DFT results

## bilayer α-In₂Se₃ (tetrahedral sides facing away from each other) sliding from AbBcA BaCcB to AbBcA CbAaC stacking, sites lettered from the bottom, anions in capitals
DFT (LDA) results
remark: the same calculation in r2SCAN+rVV10 missed its lab check; a layer's own planes slip at some shifts, so it may keep its form only by symmetry
width of a shear domain wall (Frenkel-Kontorova model): 3.06 nm

## parallel bilayer WS₂ on the sliding pathway with initial state AbA BcB and final state AbA CaC, at +2% biaxial strain, sites lettered from the bottom, anions in capitals
optB86b-vdW results
remark: the same calculation in r2SCAN+rVV10 missed its lab check; sensitive to the choice of valence shells
width of a shear domain wall (Frenkel-Kontorova model): 4.00 nm